Calculated properties

r2SCAN+rVV10 run on H-covered Si(001)-2×1, neutral Bi atom on Si's site, 2.36 nm² cell (remark: the dopant has lost some of that site's bonds) finished: mean length of the Bi atom's bonds to the host (in the top atomic layer) = 2.68 Å
LAK on r2SCAN geometries run on amorphous ternary oxide containing indium and zinc in a mole ratio of 1 to 5, O atom (bonded to 1 In and 3 Zn; 3.01 Å from the defect) at an O vacancy holding one H (charge -1; as H on metal; the missing O was bonded to 4 Zn; nearest metals Zn at 1.8 Å, Zn at 1.9 Å, Zn at 2.2 Å, Zn at 2.8 Å and Zn at 3.4 Å) (remark: such values missed their lab check; a learned potential made the glass; it may ionize in a larger cell; metals trap two of the electrons, and in HSE06 such forms are almost never as stable as charge +1) finished: ¹⁷O quadrupole coupling constant (C_Q) = -1.68 MHz
rev-vdW-DF2 run on unfunctionalized Cu₂O(111), ordered monolayer of the thiol C7H8S (R-SH → RS* + H*, R = benzyl, H* on a surface anion), 3.23 molecules per nm², 1 per cell (remark: not checked against measurements; a non-stoichiometric surface may be more stable; includes a rearrangement of the surface) finished: ΔE_rxn per molecule (vs uncoated surface + gas, negative if favourable) = -2.09 eV, reaction energy per unit area relative to the uncoated surface and gas-phase molecules (negative = favorable) = -6.7 eV/nm²
ωB97M-V/C-PCM//B3LYP-D4 run on aqueous cleavage of the Ge-O bond of GeF3-OSiH3 (a cluster model of SiGe's oxide) by H2O2 (keeping its O-O bond), 3 further explicit waters, etchant at 1 mol/L, associative path (remark: this method missed its lab check; in ωB97M-V/SMD it lies below a neighboring minimum, so is no barrier from that side) finished: Gibbs free energy of TS3 (H transfer) relative to the separated reactants at 25 °C = -11.1 kJ mol⁻¹
DFT (LDA) run on vacancy-compensated Sc-doped Pca2₁ ZrO₂, Sc on 6.25% of cation sites and vacancies on 1.56% of O sites, (111) film at -2% biaxial strain, one quasi-random Zr30Sc2O63 cell, lowest unconstrained path found for polarization reversal in 32 formula units (remark: not checked against measurements; its saddle is one of uniform reversal) finished: ferroelectric switching energy barrier = 12.3 meV per formula unit
r2SCAN+rVV10 run on perovskite SrTiO₃:Ca (4 Ca_Sr per 8 f.u.), one quasi-random cell, (110) film at -2% biaxial strain, space group Pm (remark: not checked against measurements; for one orientation of the dopants) finished: proportion of the valence band edge derived from oxygen states = 0.97, titanium character of the conduction-band-edge states = 0.93
ωB97X-D3(BJ) run on gaseous InH2(SiMe3), name: dihydrido(trimethylsilyl)indium finished: distance between the central In atom and a coordinating H atom = 1.738 Å, In–Si separation = 2.546 Å, θ_H-In-H = 114 deg, smallest H–In–Si valence angle = 122 deg, maximum bond angle θ(H-In-Si) = 124 deg
optB88-vdW//r2SCAN+rVV10 run on Si(100)-(2×1) with one Si–OH and one Si–H per dimer and all Si–OH sites along the same edge of the row, reaction O-H* + HfCl4 → O-HfCl3* + HCl, 1.18 nm² cell (remark: r2SCAN+rVV10 missed its lab check on barriers) finished: surface reaction barrier starting from the adsorbed state = 0.62 eV, transition-state energy referenced to the reactants at infinite separation = -0.60 eV
B2GP-PLYP-D3(BJ)//ωB97X-D3(BJ) run on gas-phase dissociative ionization e⁻ + SH(OiPr) → S(OiPr) + H⁺ + 2 e⁻ (remark: not checked against measurements) finished: thermochemical reaction threshold ΔE(0 K) = 16.67 eV
transition-state theory on optB88-vdW//r2SCAN+rVV10 run on a-Ta₂O₅ with a surface OH coverage of 4.7 per nm², reaction O-H* + Ru(EtCp)2 → O-Ru(EtCp)* + EtCpH (Ru(EtCp)2 = bis(ethylcyclopentadienyl)ruthenium) at a full inhibitor layer of bis(dimethylamino)dimethylsilane (bound by SiMe2(NMe2)2 + H* → SiC4H12N* + C2H7N; 3.1 per nm²), 1.27 nm² cell, gas at 10 Pa (remark: not checked against measurements; from a constrained structure, not a true saddle; one patch of a glass that a learned potential made; the slab has a lower form; with estimated vibrations) finished: lg(k/s⁻¹) for the reaction starting from the adsorbed state, 250 °C = -49.3
rev-vdW-DF2 run on Rh(PF₃)₂ on Si-terminated RhSi(011) in the MnP structure, indexed with b < a < c (remark: this method missed its lab check) finished: formation energy referenced to solid Rh and gas-phase HF, PH₃ and H₂ = -5.73 eV
DFT (r2SCAN) run on carbon at the [11̄0] tilt Σ11 (113) symmetric coincidence-site-lattice grain boundary in FCC Rh, most stable interstitial site, one solute atom per 0.84 nm² (remark: this method missed its lab check) finished: energy of the segregated solute minus that of the solute on an interstitial site in bulk Rh = -0.30 eV
DFT (r2SCAN) run on the Σ7 (321)[-111] symmetric tilt grain boundary in CsCl-type NiAl (remark: not checked against measurements) finished: σGB (grain boundary energy) = 1.102 J m-2, excess volume per unit area = 0.23 Å
hybrid DFT (HSE06) run on rutile SnO2 in P42/mnm, N on O's site, charge 0, spin 1/2, about C2v symmetry, nucleus: Sn with 5 O at 2.05 to 2.08 Å and 1 N at 2.11 Å, 2.11 Å from the atom with the most spin, mean of 2 alike (remark: the isotropic part lacks core polarization) finished: A(¹¹⁹Sn) principal value (smallest in magnitude) = 339 MHz, ¹¹⁹Sn hyperfine A-tensor eigenvalue with the second-largest absolute value = 340 MHz, principal ¹¹⁹Sn hyperfine coupling constant of largest magnitude = 370 MHz
RPBE//r2SCAN+rVV10 run on amorphous Si3N4 with 4.3 NH2 and 4.3 NH per nm², etch step (*N)3Si(NH2) + HF(g) + HF(g) → (*N)2SiF(NH2) + *NH + HF(g) (HF breaking the Si-N back bond, with a second HF as the proton's relay), at a site where one Si atom starts bonded to N at 1.73, N at 1.73, N at 1.79, N at 1.79 Å, 1.16 nm² cell (remark: not checked against measurements; its edge-sharing tetrahedra may be unusually reactive; one patch of a glass that a learned potential made; one site of one small amorphous model; the surface is metastable, as it has a lower form) finished: overall reaction energy, separated reactants to separated products = -1.51 eV, reaction energy before product desorption, relative to the separated reactants = -1.94 eV, desorption energy of the volatile product = 0.43 eV
r2SCAN on HSE06 geometries run on α-quartz SiO2 in P3221, F on O's site next to F on O's site, charge -1, spin 1/2, about C1 symmetry (remark: this charge is never the stable one) finished: total spin population on the F atoms = 0.03 electrons, total spin population on the O atoms = 0.28 electrons, total spin population on the Si atoms = 0.69 electrons